- Ti2Sn2PtS10 (P-3m1): rVV10 K_0 42 GPa
- ordered AgMgInTe0.5Se2.5 (No. 1): PBEsol K_0 49 GPa